## polar orthorhombic (Pca21) Hf₀.₅Zr₀.₅O₂ with Y on 12.5% of the cation sites and Nb on 12.5% of the cation sites, no applied stress, one quasirandom Hf₁₂Zr₁₂Y₄Nb₄O₆₄ supercell, single-domain homogeneous reversal by way of the T phase (P4_2/nmc)
GGA-PBEsol results
remark: not checked against measurements
switching barrier: 34.4 meV per formula unit
energy of the reversed state relative to the start, with the dopants left in place: -3.5 meV per formula unit
spontaneous polarization (half the charge switched along c): 53.5 μC/cm²

## gas-phase dissociative ionization e⁻ + SiMe(SH) → SiMe⁺ + SH + 2 e⁻
B2GP-PLYP-D3(BJ)//ωB97X-D3(BJ) results
remark: not checked against measurements
thermochemical threshold energy at 0 K: 10.70 eV

## monoclinic InGaZnO₄ (IGZO) [P2/m, #10], Ir_Ga, ordered cation sublattice, most stable configuration taken separately for each charge state
HSE results
remark: not checked against measurements
lowest principal value of the elastic dipole (positive if it expands the crystal) (charge +2, Fermi level at the valence band top): 5.9 eV
middle principal value of the elastic dipole (positive if it expands the crystal) (charge +2, Fermi level at the valence band top): 9.4 eV
highest principal value of the elastic dipole (positive if it expands the crystal) (charge +2, Fermi level at the valence band top): 13.7 eV

## trigonal Nb₂N (diniobium nitride) [P3̄1m, #162], vacancy-assisted Mo migration, substitutional on the Nb site, paired with V_Nb
RPBE on r2SCAN geometries results
remark: the same calculation in r2SCAN missed its lab check; a lower path may be missing
activation energy of diffusion at a fixed vacancy concentration: 2.92 eV

## S at the asymmetric 104° grain boundary (2 -3 5)/(-1 0 -1) in MnP-type NiSi, lowest arrangement found, 3.16 solute atoms per nm²
GGA-PBEsol results
remark: not checked against measurements; the solute changed the boundary's structure; a lower structure may exist
segregation energy from its most stable site in bulk NiSi (negative if bound) (mean per solute atom): -3.06 eV

## amorphous oxide with a metal composition of In:Ga:Zn = 1:1:4, interstitial H (charge 0; as H on metal; nearest metals Zn at 1.8 Å, Zn at 1.9 Å, Zn at 2.9 Å, Zn at 2.9 Å and Ga at 3.2 Å)
LAK on r2SCAN geometries results
remark: not checked against measurements; a learned potential made the glass; this form is never the stable one in HSE06
standard deviation of the whole ESR pattern from In, Ga and H hyperfine splittings: 14.3 mT
standard deviation of the whole ESR pattern from In, Ga and H hyperfine splittings (without the nucleus that adds most): 1.3 mT
participation ratio of the spin (as a share of a cell of about 160 atoms): 0.031

## gas-phase dissociative ionization e⁻ + HfF(NMe2) → HfF + NMe2⁺ + 2 e⁻
B2GP-PLYP-D3(BJ)//ωB97X-D3(BJ) results
remark: not checked against measurements; a ground state's spin is unsure; the ion is taken intact, though it has a lower isomer
thermochemical threshold energy at 0 K: 12.83 eV

## *RuCl₄ + *AlCl₂ → *AlCl₃ + *RuCl₃ on Al-terminated RuAl(100)
harmonic transition-state theory on r2SCAN+rVV10//rev-vdW-DF2 results
remark: the same calculation in rev-vdW-DF2 missed its lab check on barriers; a bond is so stretched that an adsorbate may be little more than its pieces; the saddle is only one stage's, and another may be higher; DFT didn't follow the whole path
log10 of the backward rate constant in s⁻¹ (300 °C, per site at unit coverages): 2.5

## breaking of the Ga–O bond in the [Ga(OH)₃-OSi(OH)₃]⁻ cluster model of gallium silicate by aqueous OH⁻, hydrolytic pathway, 1 M etchant, 3 added explicit waters
PBE0-D3(BJ)/SMD//B3LYP-D4 results
remark: this method missed its lab check; continuum solvation is poor at so high a charge; the metal has fewer neighbors than in many solids, so may react far more easily than its film; the metal may hold too few waters; ωB97M-V's barriers on metals are below measured ones; forms with a further bridge, which can be much lower, were left out
Gibbs energy barrier at 25 °C (largest rise from the reactants or any minimum reached first): 41.0 kJ/mol
log10 of the Eyring rate per bond in s⁻¹ (25 °C, 1 mol/L of etchant): 5.6

## CHF₃ on clean Cu₂O(111), undissociated, 0.81 molecules/nm²
r2SCAN+rVV10 results
remark: the surface is metastable, as it has a lower form
deformation energy of the surface: 0.01 eV
deformation energy of the adsorbate: 0.01 eV
interaction energy of the deformed adsorbate and surface: -0.40 eV
nonlocal dispersion term of the adsorption energy: -0.18 eV
zero-point energy change on adsorption: 0.01 eV
highest harmonic wavenumber of the adsorbate: 3110 cm-1

## C adatom overlayer on Co(0001), periodic surface cell of 0.85 square nanometres
optB88-vdW//rev-vdW-DF2 results
remark: not checked against measurements; the surface itself rearranges; lies above a mixture of thinner and denser layers in rev-vdW-DF2
mean formation energy per adsorbate (7.1 per nm², against CH4(g) and H2(g)): 1.80 eV
mean formation energy per adsorbate (9.4 per nm², against CH4(g) and H2(g)): 1.75 eV

## *Ru(OH) → *RuO + *H over Ru(101̄1)
rev-vdW-DF2 results
remark: a much lower path may exist
O-H distance in the transition state (breaking bond): 1.24 Å
magnitude of the transition state's imaginary frequency (rigid slab): 1241 cm-1
net Bader charge on the adsorbate in the transition state: -0.50 e
zero-point correction to the forward barrier: -0.17 eV

## reaction Ta(N(CH3)2)* + H* → Ta* + HN(CH3)2* on Si-terminated TaSi2(10-12)
rev-vdW-DF2 results
remark: the saddle is only one stage's, and another may be higher; DFT didn't follow the whole path
Ta-C distance in the transition state (breaking bond): 4.26 Å
N-H distance in the transition state (forming bond): 1.02 Å
magnitude of the transition state's imaginary frequency (rigid slab): 69 cm-1
net Bader charge on the adsorbate in the transition state: 0.60 e
zero-point correction to the forward barrier: 0.12 eV

## m-zirconia, Mo_Zr, μ_tot(q = 0) = 2 μB, μ_tot(q = -1) = 3 μB
DD-r2SCAN results
remark: such values missed their lab check
relaxation energy (charge 0, from the geometry of charge -1): 1.31 eV
Huang Rhys factor (charge 0, from the geometry of charge -1): 30
effective phonon energy (charge 0, along the 0/-1 configuration coordinate): 39 meV
relaxation energy (charge -1, from the geometry of charge 0): 1.43 eV
Huang Rhys factor (charge -1, from the geometry of charge 0): 40
effective phonon energy (charge -1, along the 0/-1 configuration coordinate): 31 meV

## aqueous conversion of [Y(OH)4(H2O)2]⁻ (distorted octahedral, singlet) to [Y(OH)4]⁻ (tetrahedral, singlet), equation balanced using liquid H2O
r2SCAN-D4/SMD//B3LYP-D4 with no outer waters results
remark: not checked against measurements
standard Gibbs energy change at 25 °C: -0.6 kJ/mol

## hydroxylated m-HfO₂(001) (7.6 bridging OH nm⁻²), reaction O-H* + (O)2HfCl2* → (O)3HfCl* + HCl (later ligand exchange; following O-H* + HfCl4 → O-HfCl3* + HCl and then O-H* + O-HfCl3* → (O)2HfCl2* + HCl; the grafted Hf is bonded to three O of the surface; one surface proton has also moved), 1.06 nm² simulation cell
ωB97M-V//r2SCAN+rVV10 results
remark: not checked against measurements; may be largely strain
reaction energy (to the separated products): 1.92 eV
reaction energy (to the adsorbed products, before desorption): 1.60 eV
desorption energy of the gaseous product: 0.32 eV